Calculated properties

Compound & Space group & Case & Method & Remark & Result \\
\hline
alpha-quartz SiO2 & P3221 & C on O's site next to interstitial K, charge 0, spin 1/2, about C1 symmetry, nucleus: O with 2 Si at 1.61 to 1.62 Å, 2.78 Å from the atom with the most spin & r2SCAN on HSE06 geometries & - & quadrupole coupling eQVzz/h of ¹⁷O -4.93 MHz; net spin on the atom (in its Voronoi cell) 0.032 electrons \\
amorphous InGaZnO$_4$ slab bearing 6.9 OH per square nanometer of surface & - & band of the W-F stretch of F bonded to W (the higher in wavenumber of 2 such; one mode per cell) at the reacting site before the step O-H* + O-WF5* → (O)2WF4* + HF (earlier: WF6 binds at O-H and loses F as HF), 1.2 nm² surface cell & rev-vdW-DF2 & such values missed their lab check in r2SCAN+rVV10; one small patch, and a learned potential made the glass & harmonic wavenumber 649 cm-1 \\
Si–H bond breaking in the native-oxide-on-silicon model Si(OSiH$_3$)(SiH$_3$)$_2$–H by the HF$_2$⁻ anion and NH$_4$⁺ cation in aqueous solution & - & extra explicit H2O: 3, etchant: 1 mol/L, preassociated, mechanism: associative & r2SCAN-D4/SMD//B3LYP-D4 & this method missed its lab check & Gibbs energy of the reactant complex relative to the separated reactants (25 °C) 29.1 kJ/mol; Gibbs energy of the first transition state relative to the separated reactants (Si-F forms and 2 H transfers, 25 °C) 40.5 kJ/mol; Gibbs energy of the intermediate relative to the separated reactants (adduct, 25 °C) 37.9 kJ/mol; Gibbs energy of the second transition state relative to the separated reactants (Si-H breaks and H transfer, 25 °C) 52.5 kJ/mol; Gibbs energy of the product complex relative to the separated reactants (25 °C) -69.2 kJ/mol \\
diamond cubic Si & Fd-3m & Ge on Si's site next to Te on Si's site, charge +1, spin 1/2, about C3v symmetry, nucleus: Si with 3 Si at 2.33 to 2.34 Å and 1 Te at 2.64 Å, 4.39 Å from the atom with the most spin, mean of 3 alike & HSE06 & probably depends on the cell's size; sensitive to the k-mesh; the isotropic part lacks core polarization & principal ²⁹Si hyperfine value (smallest in size) -0.04 MHz; principal ²⁹Si hyperfine value (middle in size) -0.07 MHz; principal ²⁹Si hyperfine value (largest in size) -26.4 MHz \\